r2SCAN-L predicts that TiHfAsSb [P3m1] (P3m1 order with 25% unlike pairs) (remark: doubtful: it includes the strain energy of another functional's geometry) has a formation energy from the elements of -0.72 eV atom⁻¹.
r2SCAN gives CoIr₂Ti₄ [R-3m] a formation energy from the elements of -0.69 eV atom⁻¹.
PET-OMat-S+D3(BJ) (machine-learned potential) predicts that Sn₄ZrS₄Se₆ [P3m1] has a formation energy from the elements of -0.64 eV atom⁻¹.
LDA predicts that Ni₃BaSi [P4/nmm] (remark: doubtful: it includes the strain energy of another functional's geometry) has a formation energy from the elements of -0.17 eV atom⁻¹.